DFT results

SevenNet-l3i5 (machine-learned potential) gives In3AlN4 (space group P3m1) a formation energy per atom of -0.23 eV per atom.
PET-MAD-S 1.6 (machine-learned potential) gives Li2AuGe (space group F-43m) a formation energy per atom of -0.49 eV per atom.
PBE gives ZrCoAs (space group P-42m) a formation energy per atom of -0.47 eV per atom.
LAK gives CsPt2Te3 (space group R-3m) a formation energy per atom of -0.78 eV per atom.
PBE gives Na2HgI4 (space group I-4) a formation energy per atom of -0.97 eV per atom.
LDA predicts that PbSiAs2 (space group R3m) has a formation energy per atom of 0.15 eV per atom.
PBE predicts that Ti3TaCo12 (space group R-3m) (remark: doubtful: it includes the strain energy of another functional's geometry) has a formation energy per atom of -0.18 eV per atom.
PBEsol gives ZrPtS2Te2 (space group Cm) a formation energy per atom of -0.75 eV per atom.
PBE gives MnFeCo (space group I4mm) a formation energy per atom of 0.05 eV per atom.
LDA gives SnSe2O6 (space group Pa-3) a formation energy per atom of -1.15 eV per atom.
PBE predicts that Ba3HfNb2O9 (space group P4/mmm) has a formation energy per atom of -3.05 eV per atom.
LDA predicts that Sn2FeNbO6 (space group P4/mmm) (remark: doubtful: it includes the strain energy of another functional's geometry) has a formation energy per atom of -1.93 eV per atom.
PBE+D3(BJ) predicts that BiSe3 (space group P4/mmm) has a formation energy per atom of 0.17 eV per atom.
r2SCAN gives Ni7Al2Si2 (space group P-6m2) (remark: doubtful: it includes the strain energy of another functional's geometry) a formation energy per atom of -0.47 eV per atom.
PBE gives PbCdF4 (space group P4/mmm) a formation energy per atom of -2.27 eV per atom.
PBEsol gives Li4MoRu3P4 (space group Amm2) (remark: doubtful: it includes the strain energy of another functional's geometry) a formation energy per atom of -0.60 eV per atom.